{"compound": "Cs5CuSb2", "space_group": "R-3m", "method": "DFT (PBEsol)", "mean electron mass [electron masses]": 0.20}
{"compound": "GeO5Sc2", "space_group": "Cmc21", "method": "HSE12", "mean electron mass [electron masses]": 0.62}